Computed values

Calculations on Ga2Al5N4Bi3 (R3m) with r²SCAN yield an E_form of -0.51 eV/atom.

Calculations on NbS (P-6m2) with LDA (remark: doubtful: it includes the strain energy of another functional's geometry) yield an E_form of -1.25 eV/atom.

Calculations on LuGe3O6H3 (R3m, no. 160) with GGA-PBEsol yield an E_form of -1.44 eV/atom.

With LDA, we obtain for intermetallic PdAu2Sn4 (R-3m, no. 166) (remark: doubtful: it includes the strain energy of another functional's geometry) an E_form of -0.20 eV/atom.

Calculations on trirutile ZnTa2O6 with WC (remark: doubtful: it includes the strain energy of another functional's geometry) yield an E_form of -2.57 eV/atom.

Calculations on LaPtGaSi (lanthanum platinum gallium silicide) (Cmcm, no. 63) with GGA-PBEsol yield an E_form of -1.02 eV/atom.

With GGA-PBEsol, we obtain for intermetallic Ti3Co5Al4 (Pmm2, no. 25) an E_form of -0.43 eV/atom.

With SevenNet-l3i5 (machine-learned potential), we obtain for Al2Ga2STe5 (Cm, no. 8) an E_form of -0.45 eV/atom.

Calculations on CoNi3S4 (P-43m) with GGA-PBEsol yield an E_form of -0.42 eV/atom.

With SevenNet-l3i5 (machine-learned potential), we obtain for intermetallic Y3Cu2In3 (P-62m, no. 189) an E_form of -0.44 eV/atom.

Calculations on intermetallic TiCu3 (Pm-3m, no. 221) with MACE-MPA-0 (machine-learned potential) yield an E_form of 0.09 eV/atom.

Calculations on InMnGaH6 (indium manganese gallium hydride) (P312, no. 149) with MS2 yield an E_form of 0.16 eV/atom.

Calculations on ScNbCoZn (P4mm) with MACE-MPA-0 (machine-learned potential) yield an E_form of -0.18 eV/atom.

With r²SCAN, we obtain for Li3AuTe2 (lithium gold telluride) (I4132, no. 214) an E_form of -0.90 eV/atom.

With SCAN, we obtain for Ni2Co3Ge (nickel cobalt germanide) (P-3m1, no. 164) (remark: doubtful) an E_form of -0.04 eV/atom.

Calculations on intermetallic CoAg (P4/nmm, no. 129) with HSE (remark: doubtful: it includes the strain energy of another functional's geometry) yield an E_form of 0.18 eV/atom.

Calculations on intermetallic V2TaIr9 (P4/mmm, no. 123) with HSE yield an E_form of -0.68 eV/atom.

With r2SCAN-L, we obtain for intermetallic TiMoNiRu5 (Pmm2, no. 25) (remark: doubtful: it includes the strain energy of another functional's geometry) an E_form of -0.10 eV/atom.

Calculations on TaMo3Se6Te2 (Cm, no. 8) with rev-vdW-DF2 (remark: doubtful: it includes the strain energy of another functional's geometry) yield an E_form of -0.54 eV/atom.

With HSE, we obtain for LaSiNbO6 (P-31c, no. 163) an E_form of -3.05 eV/atom.

Calculations on GaBiS4 (gallium bismuth sulfide) (Cmmm, no. 65) with TPSS yield an E_form of -0.01 eV/atom.

Calculations on intermetallic Nb3Pd2 (I4/mmm, no. 139) with PET-OMAD-S (machine-learned potential) yield an E_form of -0.25 eV/atom.

With HSE, we obtain for ZrGeO4 (I-4m2, no. 119) an E_form of -2.52 eV/atom.

With WC, we obtain for Li4TiS4 (I-42m) an E_form of -1.38 eV/atom.